According to LDA, Ag5NiSn2 (space group #25) (uniaxially strained by +2.4% along [001]) has a mean density of states in a window of roughly ±0.2 eV centred on EF of 0.328 states/eV per atom and a uniaxial stress (tension positive) of 1.882 GPa.

At the r²SCAN level, VTa2NbC4 (space group Pmm2) (-2.25% uniaxial strain along [100]) shows a length of lattice vector a of 3.055 angstrom, a b of 4.417 angstrom, a c of 6.281 angstrom, a density of 10.85 g/cm3, a mean nearest-neighbor separation of 2.168 angstrom and a shortest C–neighbor distance in the first coordination shell of 2.146 angstrom.

At the PBE level, AgAl3 (space group Pm-3m) shows a density of 4.624 g/cm3, a mean nearest-neighbor separation of 2.883 angstrom, a length of lattice vector a of 4.078 angstrom and a mean bond length between the Ag site and its 12 nearest neighbours of 2.883 angstrom.

According to r²SCAN, CrCoSn2 (space group #10) (remark: doubtful: it includes the strain energy of another functional's geometry) has a formation energy from the elements of 0.08 eV/atom.

At the PET-MAD-S 1.6+D3(BJ) (machine-learned potential) level, HfZrS4 (space group #164) ((0001)-plane biaxial strain: -1.2%) shows a ΔE vs. the undeformed cell of 3.248 meV per atom and a half-trace of the in-plane stress tensor (compression negative) of -1.960 GPa.

At the PET-OMat-S (machine-learned potential) level, Co3Ni2Si10 (space group #12) (uniaxially strained by -1% along [001]) shows a ΔE vs. the undeformed cell of 0.699 meV per atom and a uniaxial stress (tension positive) of -1.768 GPa.

According to r²SCAN, Mg5Pb (space group #155) has a density of 3.897 g/cm3, a mean nearest-neighbor separation of 3.190 angstrom, a length of lattice vector a of 5.558 angstrom, a c of 15.71 angstrom and a mean bond length between the Pb site and its 12 nearest neighbours of 3.210 angstrom.

According to r²SCAN, Pb3SnTi2O9 (space group #65) (at 4.5 gigapascals) (remark: doubtful) has a directionally averaged hole effective mass (harmonic mean) of 0.513 m₀.

According to WC, niobium iron antimonide (space group #216) has a theoretical minimum direct energy gap of 1.127 eV.

According to rVV10, Ge2TeSe (space group #26) (remark: without LO-TO splitting) has a highest optical phonon frequency at Γ of 194 cm-1.

According to MACE-MPA-0 (machine-learned potential), InGaAl2O6 (space group #146) ((10-10)-plane biaxial strain: -1%) has a ΔE vs. the undeformed cell of 2.152 meV per atom and a half-trace of the in-plane stress tensor (compression negative) of -3.494 GPa.

According to PET-OMat-S (machine-learned potential), HfPt6Si6 (space group #191) (at 10 gigapascals) has an average volume per atom of 15.0 Å³/atom.